| formula | symmetry | system | method | remark | result |
|---|---|---|---|---|---|
| IrNi11 | #189 | - | r2SCAN meta-GGA | - | density of states within about 0.4 eV of the Fermi energy 1.347 states/eV per atom; spin polarization P close to the Fermi level -72.38 %; largest atomic spin magnetic moment 0.814 μ_B |
| Y3Lu3Zn2N2 | #166 | - | DFT (PBEsol) | - | density of states within about 0.4 eV of the Fermi energy 0.752 states/eV per atom |
| Hf4ZrS8Te2 | #12 | at a pressure of 1.5 GPa | rev-vdW-DF2 | - | density of states within about 0.4 eV of the Fermi energy 0.205 states/eV per atom |
| TiMnIrRu | P4/nmm | - | r2SCAN meta-GGA | - | density of states within about 0.4 eV of the Fermi energy 0.586 states/eV per atom; spin polarization P close to the Fermi level 70.21 %; largest atomic spin magnetic moment 3.900 μ_B; energy difference ΔE with respect to the F-43m ordered configuration 0.913 meV/atom |
| NbPdSi | #62 | under biaxial strain of +2% in the (001) plane, other dimensions fixed | r2SCAN meta-GGA | - | density of states within about 0.4 eV of the Fermi energy 0.538 states/eV per atom; strain-induced change in total energy 16.54 meV/atom; mean in-plane stress σ_∥ (positive = tensile) 8.369 GPa |
| ZrRuSi | #46 | - | HSE06 hybrid DFT | - | density of states within about 0.4 eV of the Fermi energy 0.276 states/eV per atom; ΔE relative to P-62m -11.80 meV/atom |
| Fe6NiPtN2 | #139 | - | r2SCAN meta-GGA | - | density of states within about 0.4 eV of the Fermi energy 0.724 states/eV per atom; spin polarization P close to the Fermi level -76.64 %; largest atomic spin magnetic moment 2.807 μ_B |
| TiMo2Co | #44 | moments alternating up-down-up-down | DFT-LDA | - | density of states within about 0.4 eV of the Fermi energy 1.080 states/eV per atom; largest atomic spin magnetic moment 0.859 μ_B; relative energy vs. the run started with all spins parallel -5.052 meV per Co atom |
| Ru2Co3Si10 | #166 | at a pressure of 2.5 GPa | DFT (PBEsol) | - | density of states within about 0.4 eV of the Fermi energy 0.354 states/eV per atom |
| Cu8In3Sn | #160 | - | optPBE-vdW | - | density of states within about 0.4 eV of the Fermi energy 0.288 states/eV per atom |
| Ge4Si5C3 | #156 | under biaxial strain of +1.6% in the (0001) plane | r²SCAN-L | - | density of states within about 0.4 eV of the Fermi energy 0.091 states/eV per atom |
| MgSc5Mn3Ni3 | #44 | - | HISS | - | density of states within about 0.4 eV of the Fermi energy 0.251 states/eV per atom; spin polarization P close to the Fermi level 82.19 %; largest atomic spin magnetic moment 4.241 μ_B |
| Zr4CoGa | #124 | - | DFT (PBEsol) | - | density of states within about 0.4 eV of the Fermi energy 1.255 states/eV per atom |
| Co6Li2CdSi3 | Cmmm | - | HSE06 hybrid DFT | doubtful: a missing or small moment may come from starting with too little spin, or none | density of states within about 0.4 eV of the Fermi energy 0.235 states/eV per atom |
| Mg2Ga | #62 | - | DFT (PBEsol) | - | density of states within about 0.4 eV of the Fermi energy 0.334 states/eV per atom; ΔE relative to P-62c 4.17 meV/atom |
| ScIn2S4 | #74 | [100], [001] shear strain component = +1.5% | r2SCAN meta-GGA | - | density of states within about 0.4 eV of the Fermi energy 0.400 states/eV per atom; strain-induced change in total energy 0.460 meV/atom; shearing stress (τ) 0.419 GPa |